Mg2STe (R3m) | MACE-MPA-0 (machine-learned potential) | softest optical mode frequency at q = 0 (negative if unstable): 62.49 cm⁻¹
HgCd2S2Se (P3m1) | PBEsol | softest optical mode frequency at q = 0 (negative if unstable): 27.29 cm⁻¹
2H-CuGaO2 (P63/mmc), +1.6% biaxial strain in the (0001) plane, other dimensions held | PBE | softest optical mode frequency at q = 0 (negative if unstable): 49.10 cm⁻¹
MoSi2-type TaNi2, pressure: 15 GPa | EAM (force field) (remark: doubtful: it relaxed to a cell whose proportions differ from the given one's by over 8%) | softest optical mode frequency at q = 0 (negative if unstable): 195.9 cm⁻¹
BaSnS2 (P21/c), uniaxial [010] strain of +1% | r2SCAN | softest optical mode frequency at q = 0 (negative if unstable): 23.63 cm⁻¹ | ε∞ (isotropic average): 6.237 | directionally averaged long-wavelength refractive index: 2.497
In3GaSe4 (Pm) | PBE+D3(BJ) | softest optical mode frequency at q = 0 (negative if unstable): 41.39 cm⁻¹
SnZnO2 (P4mm) | PBE+D3(BJ) | softest optical mode frequency at q = 0 (negative if unstable): 144.7 cm⁻¹
CuAu-ordered InGaP2 (P-4m2) | MACE-MPA-0 (machine-learned potential) | softest optical mode frequency at q = 0 (negative if unstable): 80.46 cm⁻¹
Al2O3 (R3m) | PBE | softest optical mode frequency at q = 0 (negative if unstable): 220.3 cm⁻¹
SnSiO4 (I41md) | rigid-ion Morse (force field) | softest optical mode frequency at q = 0 (negative if unstable): -212.9 cm⁻¹
MoTe2, ultrathin sheet, strained -1% along both in-plane axes | CHGNet 0.3.0 (machine-learned potential) | softest optical mode frequency at q = 0 (negative if unstable): 91.65 cm⁻¹
SnGeSi2O8 (Imm2) | MACE-MPA-0 (machine-learned potential) | softest optical mode frequency at q = 0 (negative if unstable): 69.56 cm⁻¹
Ga2TeSe (R3m), +2% biaxial strain in the (0001) plane | SevenNet-0+D3(BJ) (machine-learned potential) | softest optical mode frequency at q = 0 (negative if unstable): 32.43 cm⁻¹
antiperovskite Ti3AlN, +3% uniaxial deformation along [110], cell otherwise fixed | PBE | softest optical mode frequency at q = 0 (negative if unstable): 114.4 cm⁻¹
CuInO2 (R3m) | PBEsol | softest optical mode frequency at q = 0 (negative if unstable): 53.77 cm⁻¹
HfAl (P4/mmm), on the lattice of TiAl | PET-MAD-S 1.6 (machine-learned potential) | softest optical mode frequency at q = 0 (negative if unstable): 290.4 cm⁻¹